First-principles data

| compound | symmetry | case | theory | remark | result |
|---|---|---|---|---|---|
| Sc3TlB | Pm-3m, #221 | pressure: 6 GPa | LDA | - | density of electronic states g(E) within roughly 0.2 eV on either side of the Fermi level 1.020 states/eV per atom |
| CsLiClBr | R3m | at 1 GPa | WC | - | calculated minimum direct band gap 4.138 eV |
| MgBa2Ca2Pd3O8 | P4/mmm, #123 | - | MACE-MPA-0 (machine-learned potential) | - | frequency of the lowest Γ-point optical mode (negative values denote imaginary frequencies) -100.2 cm^-1 |
| half-Heusler TaFeSb | F-43m, #216 | (001) biaxial strain, ε∥ = +1%, ε⊥ = 0 | LDA | - | directionally averaged hole effective mass (harmonic mean) 0.964 m_0 |
| Li4CaCdGe2 | R-3m, #166 | +1% equibiaxial strain in (0001) | PBE | - | density of electronic states g(E) within roughly 0.2 eV on either side of the Fermi level 0.241 states/eV per atom; strain energy 0.742 meV per atom; mean biaxial stress (tension positive) 0.729 GPa |
| In2ScGa2AlN6 | Cm, #8 | [001] axis strained uniaxially by -0.5% | MACE-MPA-0 (machine-learned potential) | - | volume 13.3 Å^3/atom |
| PtCo3Si4 | Pm, #6 | - | GFN1-xTB (tight binding) | - | volume 13.3 Å^3/atom |
| Zr10SiAsSb6 | P-31m, #162 | [0001] axis strained uniaxially by +2% | LDA | - | volume 20.4 Å^3/atom |
| cubic CsSnBr3 | - | - | vdW-DF-cx | - | volume 39.8 Å^3/atom |
| SnSi11 | P-4m2, #115 | - | r²SCAN | - | volume 21.2 Å^3/atom |
| TaMoSiN | R3m, #160 | pressure: 1.5 GPa | PBE | - | density of electronic states g(E) within roughly 0.2 eV on either side of the Fermi level 0.518 states/eV per atom; average Fermi velocity 3.802 10⁵ m/s |
| InGaAl2Sb4 | Cm | - | PBE | - | frequency of the lowest Γ-point optical mode (negative values denote imaginary frequencies) 38.22 cm^-1 |
| Al4Sb3As | Amm2, #38 | - | PBE | without LO-TO splitting | ω_max(Γ) 340 cm^-1 |
| Cd2HgZnTe4 | P3m1, #156 | - | r²SCAN | - | directionally averaged hole effective mass (harmonic mean) 0.159 m_0 |
| K2AgFeF6 | Fm-3m, #225 | - | PBE | not the ground state | cell parameter a 8.711 angstrom; density ρ 3.577 g/cm^3; mean distance to the closest neighbouring atom 2.231 angstrom |
| Y2AlVO7 | Cm | - | PBEsol | doubtful | directionally averaged hole effective mass (harmonic mean) 5.309 m_0 |